Computed values

Pb₄Zr₂Sb₂O₁₃ (Imm2, No. 44) by DFT (r2SCAN) -> conduction-band effective mass 0.37 m_e
ordered Hf₀.₅Zr₀.₅SiO₄ (I-4m2, No. 119) by DFT (PBE) -> conduction-band effective mass 1.89 m_e
Sc₂In₃Al₂N₇ (R3m, No. 160), +1% uniaxial deformation along [0001] by DFT (PBEsol) -> conduction-band effective mass 0.50 m_e
ordered Sn₀.₂₅Ge₀.₂₅Si₀.₅O₂ (Imm2, No. 44), under 5 GPa pressure by DFT (PBEsol) -> conduction-band effective mass 0.32 m_e
Cs2PbCdCl6 (P4/mmm), +1% biaxial strain in the (001) plane, other dimensions held by WC -> conduction-band effective mass 0.37 m_e
ordered Mg₂Hf₀.₅Ti₀.₅O₄ (P222₁, No. 17) by DFT (r2SCAN) (remark: doubtful) -> conduction-band effective mass 5.25 m_e
Li₂HfWO₆ (R3, No. 146) by mBJ (remark: doubtful) -> conduction-band effective mass 1.68 m_e
SrPbZr₂O₆ (I-42m, No. 121), +2% uniaxial deformation along [100] by DFT (PBEsol) -> conduction-band effective mass 0.47 m_e
ZrNBr, nanosheet, biaxially strained in plane by -2% by DFT (PBEsol) -> conduction-band effective mass 0.55 m_e
In₂GaP₃ (P3m1, No. 156), [0001] axis strained by +1.5%, remaining dimensions unchanged by DFT (PBEsol) -> conduction-band effective mass 0.05 m_e
SrAl2HfO6 (P4/mmm) by DFT (PBEsol) -> conduction-band effective mass 0.55 m_e
delafossite CuRhO₂ (R-3m, No. 166) by DFT (PBEsol) -> conduction-band effective mass 0.52 m_e
CaTiO₃ (P4mm, No. 99), with the lattice vectors of PbTiO₃ by r²SCAN+SOC (remark: doubtful) -> conduction-band effective mass 0.85 m_e
double perovskite Ba₂ZnMoO₆ by GLLB-SC -> conduction-band effective mass 1.96 m_e
PbSnSe2 (R3m) by rev-vdW-DF2 (remark: doubtful: the gap is so narrow that the bands may be inverted) -> conduction-band effective mass 0.34 m_e
ordered In₀.₂Ga₀.₄Al₀.₄P (Cm, No. 8) by DFT (PBE) -> conduction-band effective mass 0.37 m_e
ordered Hf₀.₅Zr₀.₅Cl₄ (P2, No. 3) by PBE+D3(BJ) (remark: doubtful) -> conduction-band effective mass 6.95 m_e
ordered Hf₀.₅Zr₀.₂₅Ti₀.₂₅O₂ (Cmm2, No. 35), -2% uniaxial deformation along [100] by DFT (PBE) (remark: doubtful) -> conduction-band effective mass 1.57 m_e
rhombohedral Al4C3 (R-3m) by revPBE -> conduction-band effective mass 0.34 m_e
Ta₂O₅ (Pmmn, No. 59), biaxially strained by -1.5% in the (100) plane by DFT (PBE) -> conduction-band effective mass 0.41 m_e
AlB7N8 (Cm), at 1 GPa by GLLB-SC -> conduction-band effective mass 1.73 m_e
cubic HfO₂ (Fm-3m, No. 225) by DFT (PBE) -> conduction-band effective mass 0.83 m_e
ordered Sn₀.₅Si₀.₅O₂ (P2, No. 3), +1.5% uniaxial deformation along [010] by DFT (PBEsol) -> conduction-band effective mass 0.49 m_e
SnPtS₄ (P3m1, No. 156), biaxially strained by +1.6% in the (0001) plane by PBE+D3(BJ) -> conduction-band effective mass 0.55 m_e
ZrS₂ (Pca2₁, No. 29), +0.75% uniaxial deformation along [100] by rev-vdW-DF2 -> conduction-band effective mass 0.78 m_e
La₄Y₂O₉ (R3, No. 146), biaxially strained by +0.5% in the (0001) plane by DFT (PBEsol) -> conduction-band effective mass 1.09 m_e
rhombohedral BaTiO3 (R3m), -3% biaxial strain in the (0001) plane by DFT (PBEsol) -> conduction-band effective mass 0.70 m_e; vs experiment: unstrained BaTiO3 (phase not stated): electron mass = 10 m_e (smallest effective mass, slightly oxygen-deficient)
tetragonal SrWO₄, biaxially strained by -4.5% in the (001) plane by WC (remark: doubtful) -> conduction-band effective mass 3.57 m_e
WSe3 (P4/ncc), -0.5% biaxial strain in the (001) plane by optB88-vdW -> conduction-band effective mass 0.38 m_e
hieratite (K₂SiF₆), -0.8% uniaxial deformation along [001] by DFT (PBE) -> conduction-band effective mass 0.58 m_e
moissanite-6H (SiC) by GFN1-xTB (tight binding) -> conduction-band effective mass 0.60 m_e; vs experiment: electron mass = 0.61 m_e (6H)
NaLaZr₂O₆ (P4/mmm, No. 123) by DFT-LDA -> conduction-band effective mass 0.60 m_e